{"formula": "ordered PtSn0.5Si0.5", "sg": "Pmn2_1, orthorhombic", "case": "(001) biaxial strain, ε = +1%", "xc": "PET-OMAD-S (machine-learned potential)", "energy relative to the unstrained cell [meV/atom]": 2.128, "mean in-plane stress, positive in tension [GPa]": 1.963}